With HSE06, we obtain for oxygen vacancy in TiN(001)/m-ZrO2(010)/TiN(001) stack with 5.5 extra O atoms per nm² (monoclinic ZrO2 region, 9.7 Å away from the last atomic plane of the electrode at interface 2, bonded to 4×Zr, 9.2×10¹³ cm⁻²) (remark: one site in one model; not checked against measurements) an E_f(E_F,electrode) relative to molecular O2 of 6.22 eV, a scavenging energy of this site's O into the electrode onto an inner N site, the displaced N moving towards or into the interface (negative if favorable) of 5.30 eV, a reaction energy for O scavenging from this site by an existing N vacancy in the electrode (negative = exothermic) of 1.77 eV and a ΔE for O transfer from this site to the nearest interface (negative = exothermic) of 4.62 eV. Calculations on F-for-O substitution in a monoclinic HfO2(010) stack with TiN(001) electrodes on both sides (interface 1, 2.1 Å from the electrode's outermost plane, site bonded to 3 Hf and 1 Ti, 9.4×10¹³ /cm²) with HSE06 (remark: one site in one model; includes another atom's leaving its site; includes a wider rearrangement of the stack; not checked against measurements) yield a formation energy with E_F at the electrode Fermi level, relative to F2 and O2 molecules of -0.41 eV.